Computed values

compound; symmetry; case; theory; remark; result
InSiTe3; P-31m, #162; W_Te, sublattice concentration 1/18; B1WC; doubtful; "total spin magnetic moment of the cell 2 μ_B; largest local magnetic moment (spin contribution) 1.137 μ_B"
Mg6O8Sn; Fm-3m, #225; Cu_Mg, sublattice concentration 1/24; PBEsol+SOC; -; "total spin magnetic moment of the cell 0.997 μ_B; largest local magnetic moment (spin contribution) 0.597 μ_B; largest absolute orbital contribution to an atom's magnetic moment 0.045 μ_B"
BaCrP2O7; P-1; neutral O vacancy (site 6 of 7), 44-atom cell; AM05; -; "total spin magnetic moment of the cell 16 μ_B; largest local magnetic moment (spin contribution) 3.789 μ_B"
Cd5HgS2Se4; P3; Sb substituting for S (next to 3 Cd and 1 Hg), 16.7% Sb; DFT (PBEsol); doubtful; "total spin magnetic moment of the cell 0.500 μ_B; largest local magnetic moment (spin contribution) 0.104 μ_B"
chalcopyrite AgAlS2; -; Ni_Al, sublattice concentration 1/10; r2SCAN+rVV10; -; "total spin magnetic moment of the cell 3 μ_B; largest local magnetic moment (spin contribution) 1.497 μ_B"
M'-GdO4Ta; -; Cr_Ta, sublattice concentration 1/4; DFT (PBEsol); -; "total spin magnetic moment of the cell 29 μ_B; largest local magnetic moment (spin contribution) 6.879 μ_B"
Ruddlesden–Popper O7Sr3Ti2; -; W_Sr (12-fold site), sublattice concentration 1/12; r2SCAN meta-GGA; doubtful: the moment doesn't fit the electron count, so bands are partly filled on this k-mesh; "total spin magnetic moment of the cell 3.556 μ_B; largest local magnetic moment (spin contribution) 1.610 μ_B"
NiO4Te; P-1, #2; O_i[0], 36-atom simulation cell; r2SCAN meta-GGA; -; "total spin magnetic moment of the cell 0.000 μ_B; largest local magnetic moment (spin contribution) 1.684 μ_B"
HfTe5; Cmcm, #63; W_Hf, sublattice concentration 1/6; DFT (PBEsol); doubtful: the moment doesn't fit the electron count, so bands are partly filled on this k-mesh; "total spin magnetic moment of the cell 0.783 μ_B; largest local magnetic moment (spin contribution) 0.687 μ_B"
cinnabar CdTe; P3121; W substituting for Cd, 1 in 12; WC; doubtful: the moment doesn't fit the electron count, so bands are partly filled on this k-mesh; "total spin magnetic moment of the cell 2.111 μ_B; largest local magnetic moment (spin contribution) 1.558 μ_B"
Cl6In2NaSc; R3, #146; V_In[0] (site 1 of 2), 30-atom simulation cell; DFT (PBEsol); doubtful: the moment doesn't fit the electron count, so bands are partly filled on this k-mesh; "total spin magnetic moment of the cell 0.778 μ_B; largest local magnetic moment (spin contribution) 0.272 μ_B"
antiperovskite Ca3OSn; Pm-3m, #221; Sb_Sn, sublattice concentration 1/8; r2SCAN meta-GGA; doubtful; "total spin magnetic moment of the cell 0.250 μ_B; largest local magnetic moment (spin contribution) 0.006 μ_B"
Cd2SSe3Zn2; Amm2, #38; V_Cd[0], 32-atom simulation cell; DFT (PBEsol); doubtful; "total spin magnetic moment of the cell 0.283 μ_B; largest local magnetic moment (spin contribution) 0.048 μ_B"
Br3INa; P-1, #2; S_Br (3-fold site), sublattice concentration 1/18; DFT-LDA; -; "total spin magnetic moment of the cell 1.001 μ_B; largest local magnetic moment (spin contribution) 0.306 μ_B"
bridgmanite (MgO3Si); Pnma, #62; Pt_Mg, sublattice concentration 1/8; r2SCAN meta-GGA; -; "total spin magnetic moment of the cell 2 μ_B; largest local magnetic moment (spin contribution) 1.248 μ_B"
BaCuSb; P63/mmc, #194; Sn_Sb, sublattice concentration 1/8; r2SCAN meta-GGA; doubtful; "total spin magnetic moment of the cell 0.333 μ_B; largest local magnetic moment (spin contribution) 0.037 μ_B"